DFT results

AgLi2AsS4 (I-42m) was studied in r²SCAN, where its conduction-band effective mass equals 0.62 mₑ.
Within HISS, MoPt2-type Pt2W (at 12 GPa) is found to have a softest optical mode frequency at q = 0 (negative if unstable) of 126.4 cm^-1.
Within r2SCAN+D3(BJ), GeK3Se3 (C2/m) (remark: doubtful: it includes the strain energy of another functional's geometry) is found to have a formation enthalpy of -1.2 eV/atom.
BaLaV2O5 (P4/mmm) was studied in HSE, where its DOS within ~0.2 eV of EF equals 0.077 states/eV per atom, its degree of spin polarisation around EF equals 57.00 % and its highest spin moment of any atom equals 1.730 Bohr magnetons.
Ga3InP4 (Pm) was studied in PBE0 (remark: without LO-TO splitting), where its maximum zone-center phonon frequency (no LO-TO splitting) equals 389 cm^-1.
Al3GaN4 (Pm) was studied in GGA-PBEsol, where its bulk modulus B0 equals 199 GPa.
Within PET-OMAD-S (machine-learned potential), IrSiTi (Pnma) is found to have a bulk modulus B0 of 205 GPa.
Within LDA, AgSeTeY (R-3m) (remark: doubtful: it includes the strain energy of another functional's geometry) is found to have a formation enthalpy of -1.0 eV/atom.
Within optB86b-vdW, Se4Sn3Zn (Amm2) (on the lattice of Cd3ZnSe4) is found to have a DOS within ~0.2 eV of EF of 0.249 states/eV per atom.
As2In2KORb (Cm) (+0.75% shear strain between [010] and [100]) was studied in HSE, where its theoretical lowest direct bandgap equals 1.464 eV, its total energy per atom referenced to zero strain equals 0.092 meV/atom and its τ equals 0.144 GPa.
half-Heusler AsCdNa was studied in SOGGA, where its shear modulus (VRH average) equals 26.12 GPa, its E_VRH equals 65.92 GPa, its c11 equals 82.83 GPa, its c12 equals 27.73 GPa, its c44 equals 25.21 GPa and its polycrystalline Poisson's ratio ν (Hill average) equals 0.262.
L12 TiCo3 (Pm-3m) (-0.75% biaxial strain in the (001) plane) was studied in GGA-PBEsol (remark: doubtful: the cells may be in different spin or electronic states, so their differences needn't come from the stated change), where its softest optical mode frequency at q = 0 (negative if unstable) equals 205.8 cm^-1.